At the LDA level, an aluminum atom occupying an iron lattice site in iron cobalt nickel boride FeCoNi2B4 (Pm) (1 out of 4) shows a lattice parameter a of 3.874 Å, a b-axis length of 2.955 Å, a c of 5.324 Å, a mean dopant–neighbour distance over the 7 closest atoms of 2.186 Å and a ΔV_atom/V_atom of 1.667 %.
At the PBEsol level, a silicon atom occupying a nitrogen lattice site in AlGaNP (Pmm2) (dopant: Si, 12.5%) shows a lattice parameter a of 3.556 Å, a b-axis length of 3.587 Å, a c of 4.928 Å, a mean dopant–neighbour distance over the 4 closest atoms of 2.435 Å and a ΔV_atom/V_atom of 4.278 %.